{"formula": "Ga₃La₂Pd₄Sb", "sg": "P4̄m2", "xc": "r²SCAN", "V_zz(La) [×10²¹ V/m²]": -2.73, "asymmetry parameter of the electric field gradient at La": 0.98, "unsigned quadrupole coupling constant (QCC) of La [MHz]": 13.6, "highest zero-field quadrupole resonance frequency of the La nuclei [MHz]": 2.61, "V_zz(Sb) [×10²¹ V/m²]": -15.3, "asymmetry parameter of the electric field gradient at Sb": 0.00}
{"formula": "CuZr", "sg": "Pnma", "xc": "r²SCAN", "V_zz(Zr) [×10²¹ V/m²]": -5.30, "asymmetry parameter of the electric field gradient at Zr": 0.49, "unsigned quadrupole coupling constant (QCC) of Zr [MHz]": 22.6, "highest zero-field quadrupole resonance frequency of the Zr nuclei [MHz]": 6.49, "V_zz(Cu) [×10²¹ V/m²]": 3.77, "asymmetry parameter of the electric field gradient at Cu": 0.24}
{"formula": "AgBaClTe", "sg": "P4/nmm", "xc": "r2SCAN+rVV10", "V_zz(Te) [×10²¹ V/m²]": -3.56, "asymmetry parameter of the electric field gradient at Te": 0.00, "V_zz(Cl) [×10²¹ V/m²]": 3.39, "asymmetry parameter of the electric field gradient at Cl": 0.00, "unsigned quadrupole coupling constant (QCC) of Cl [MHz]": 6.71, "highest zero-field quadrupole resonance frequency of the Cl nuclei [MHz]": 3.35}
{"formula": "AgMgRbSe₂", "sg": "Cmme", "xc": "r2SCAN+rVV10", "V_zz(Mg) [×10²¹ V/m²]": 0.95, "asymmetry parameter of the electric field gradient at Mg": 0.12, "unsigned quadrupole coupling constant (QCC) of Mg [MHz]": 4.58, "highest zero-field quadrupole resonance frequency of the Mg nuclei [MHz]": 1.37, "V_zz(Se) [×10²¹ V/m²]": 9.64, "asymmetry parameter of the electric field gradient at Se": 0.64}
{"formula": "Cu₃LaS₃", "sg": "P3̄1m", "xc": "r²SCAN", "V_zz(La) [×10²¹ V/m²]": -3.72, "asymmetry parameter of the electric field gradient at La": 0.00, "unsigned quadrupole coupling constant (QCC) of La [MHz]": 18.6, "highest zero-field quadrupole resonance frequency of the La nuclei [MHz]": 3.98, "V_zz(Cu) [×10²¹ V/m²]": 1.92, "asymmetry parameter of the electric field gradient at Cu": 0.04}
{"formula": "Sc3Zr2Zn3", "sg": "Immm", "xc": "r²SCAN", "V_zz(Zr) [×10²¹ V/m²]": 9.08, "asymmetry parameter of the electric field gradient at Zr": 0.29, "unsigned quadrupole coupling constant (QCC) of Zr [MHz]": 38.6, "highest zero-field quadrupole resonance frequency of the Zr nuclei [MHz]": 11.4}
{"formula": "B₃H₁₂U", "sg": "Fm3̄c", "xc": "r²SCAN", "V_zz(B) [×10²¹ V/m²]": -0.25, "asymmetry parameter of the electric field gradient at B": 0.00, "unsigned quadrupole coupling constant (QCC) of B [MHz]": 0.243, "highest zero-field quadrupole resonance frequency of the B nuclei [MHz]": 0.122, "V_zz(H) [×10²¹ V/m²]": 1.68, "asymmetry parameter of the electric field gradient at H": 0.22}
{"formula": "K2NbO3F", "sg": "I4mm", "xc": "r²SCAN", "V_zz(Nb) [×10²¹ V/m²]": 6.76, "asymmetry parameter of the electric field gradient at Nb": 0.00, "unsigned quadrupole coupling constant (QCC) of Nb [MHz]": 52.3, "highest zero-field quadrupole resonance frequency of the Nb nuclei [MHz]": 8.72, "V_zz(F) [×10²¹ V/m²]": 3.42, "asymmetry parameter of the electric field gradient at F": 0.00}